Simulation summary

A neutral Ag-on-Al antisite defect (AgAl) (site 2 of 2) in Ag2 Al1 (space group P-62m) (27-site supercell, μ_Al at the Al-rich limit) was studied in HSE (remark: doubtful: it includes the strain energy of another functional's geometry), where its energy of formation equals -0.05 eV.
Within r2SCAN+SOC, a neutral Au-on-Ti antisite defect (AuTi) in Au1 Nb1 Ti1 (space group P4/nmm) (supercell size: 24 atoms, reference: pure elements) (remark: doubtful: it includes the strain energy of another functional's geometry) is found to have an energy of formation of 0.93 eV.
A neutral vacancy on the Zn sublattice (VZn) in Cs1 Sb2 Tl1 Zn2 (space group P-3m1) (supercell size: 24 atoms, reference: pure elements) was studied in r2SCAN+rVV10, where its energy of formation equals 1.44 eV.
A neutral vacancy on the O sublattice (VO) (site 7 of 7) in Na2 O7 S2 (space group P-1) (supercell size: 44 atoms, reference: pure elements) was studied in HSE, where its energy of formation equals 2.47 eV.
A neutral S-on-Se antisite defect (SSe) (site 2 of 3) in Cd5 S1 Se3 Te1 (space group Cm) (supercell size: 30 atoms, reference: pure elements) was studied in mBEEF (remark: doubtful: it includes the strain energy of another functional's geometry), where its energy of formation equals -0.10 eV.
Within HSE, a neutral Al-on-Ta antisite defect (AlTa) (site 2 of 2) in Al1 Mo1 N2 Ta2 (space group P2_1/m) (supercell size: 24 atoms, reference: pure elements) (remark: doubtful: it includes the strain energy of another functional's geometry) is found to have an energy of formation of 0.14 eV.
Within SCAN, a neutral vacancy on the W sublattice (VW) in S1 Se1 W1 (space group Pnma) (supercell size: 24 atoms, reference: pure elements) (remark: doubtful: it includes the strain energy of another functional's geometry) is found to have an energy of formation of 5.02 eV.
A neutral vacancy on the Pt sublattice (VPt) in Al4 Co1 Pt2 (space group R-3m) (supercell size: 28 atoms, reference: pure elements) was studied in PET-OMat-S (machine-learned potential), where its energy of formation equals 3.37 eV.
Within r2SCAN+rVV10, a neutral B vacancy in Na3BS3 (space group C2/c) (28-atom cell, from the pure elements) is found to have an energy of formation of 3.05 eV.
Within GGA-PBEsol, a neutral vacancy on the Rh sublattice (VRh) (site 3 of 3) in In1 La2 Rh4 Sn3 (space group P-4m2) (supercell size: 30 atoms, reference: pure elements) is found to have an energy of formation of 0.91 eV.
Within MACE-MPA-0 (machine-learned potential), a neutral interstitial H atom (H_i) in C (space group P6/mmm) (supercell size: 72 atoms, reference: pure elements) (remark: doubtful: it includes the strain energy of another functional's geometry) is found to have an energy of formation of 2.24 eV.
Within HSE, a neutral Mo interstitial (Mo_i) in In3 Mo1 Zr4 (space group P4/mmm) (supercell size: 32 atoms, reference: pure elements) (remark: doubtful: it includes the strain energy of another functional's geometry) is found to have an energy of formation of 2.72 eV.
Within HSE, a neutral Sn-on-Ga antisite defect (SnGa) (4-fold site) in Cu4 Ga3 La2 Sn1 (space group P-4m2) (supercell size: 30 atoms, reference: pure elements) (remark: doubtful: it includes the strain energy of another functional's geometry) is found to have an energy of formation of 0.10 eV.
Within GGA-PBEsol, a neutral Sr-on-In antisite (site 1 of 5) in SrIrIn6 (space group Pmma) (32-atom cell, from the pure elements) is found to have an energy of formation of 0.74 eV.
A neutral vacancy on the Ga sublattice (VGa) (site 2 of 6) in Ga8 N7 P1 (space group Cm) (supercell size: 32 atoms, reference: pure elements) was studied in r2SCAN+D3(BJ), where its energy of formation equals 4.21 eV.
Within GGA-PBEsol, a neutral Hf vacancy (8-fold site) in Hf5In3 (space group P63/mcm) (32-atom cell, In-rich) is found to have an energy of formation of 1.86 eV.